{"formula": "GeSi2N4", "sg": "P21/m", "xc": "PET-MAD-S 1.6 (machine-learned potential)", "volume [Å³/atom]": 11.0}
{"formula": "monoclinic Mg3AsSb", "sg": "Pm, monoclinic", "case": "tin-for-arsenic substitution, on 1 of 6 sublattice sites", "xc": "DFT (PBEsol)", "lattice constant a [Å]": 4.421, "lattice constant b [Å]": 4.615, "lattice constant c [Å]": 6.521, "mean distance from the doped site to its 6 nearest neighbours [Å]": 2.887, "change in volume per atom [%]": 1.383}
{"formula": "smithsonite (ZnCO3)", "sg": "R-3c", "case": "neutral Zn vacancy, 40-atom cell, from the pure elements", "xc": "r2SCAN meta-GGA", "formation energy [eV]": 6.25}
{"formula": "orthorhombic Al3InPAs3", "sg": "Amm2, orthorhombic", "xc": "PW91", "energy of mixing from In4PAs3 and Al4PAs3 in the Amm2 structure [meV/atom]": 10.35}
{"formula": "orthorhombic RbHg2", "sg": "Imma, orthorhombic", "case": "(100) surface plane, 8.0 Å slab", "xc": "DFT (PBEsol)", "mean distance to the nearest neighbour [Å]": 3.236, "distance between the film's outermost nuclei [Å]": 5.416, "shortest distance between two atoms [Å]": 3.030}
{"formula": "InGaSe2", "sg": "P-3m1", "case": "sheet, 2 layers", "xc": "PBE+D3(BJ)", "calculated smallest direct gap [eV]": 1.124}
{"formula": "orthorhombic Na3ZrF8", "sg": "Cmcm, orthorhombic", "case": "neutral fluorine-site vacancy (next to 1 Na and 1 Zr), vs. pure elements, 24 atoms/cell", "xc": "BLYP", "remark": "doubtful: it includes the strain energy of another functional's geometry", "formation energy [eV]": 1.01}
{"formula": "NiPt", "sg": "P-6m2", "xc": "DFT (PBEsol)", "remark": "doubtful", "mean Fermi velocity [10⁵ m/s]": 2.447}
{"formula": "monoclinic Ni3Zn2Sn2", "sg": "C2/m, monoclinic", "case": "(001) surface plane, 4.7 Å slab", "xc": "DFT (PBEsol)", "mean distance to the nearest neighbour [Å]": 2.433, "distance between the film's outermost nuclei [Å]": 2.994, "shortest distance between two atoms [Å]": 2.391}
{"formula": "In6PAs4Sb", "sg": "R3", "xc": "DFT (PBE)", "lattice constant a [Å]": 7.586, "lattice constant c [Å]": 21.58}
{"formula": "Co3PdGeSi3", "sg": "R3", "xc": "DFT (PBEsol)", "lattice constant a [Å]": 6.372, "lattice constant c [Å]": 7.987}
{"formula": "InGaSbAs", "sg": "P3m1", "case": "neutral As-on-Ga antisite, 36-atom cell, from the pure elements", "xc": "DFT (PBE)", "formation energy [eV]": 1.31}
{"formula": "Pd6ZnAl", "sg": "P4/mmm", "xc": "PET-OMat-S (machine-learned potential)", "volume [Å³/atom]": 14.9}
{"formula": "monoclinic AsP", "sg": "C2, monoclinic", "case": "free-standing 2D crystal, 3L", "xc": "HSEsol", "ionization potential [eV]": 4.64}
{"formula": "trigonal Sn3SeTe2", "sg": "P-3m1, trigonal", "xc": "DFT (PBEsol)", "volume [Å³/atom]": 29.2}
{"formula": "hexagonal TaMoS2Se2", "sg": "P-6m2, hexagonal", "case": "neutral molybdenum-site vacancy, 24 atoms per supercell", "xc": "r2SCAN+D3(BJ)", "mean outward shift of the defect site's first shell of neighbours [Å]": -0.004, "largest shift of a host atom [Å]": 0.051}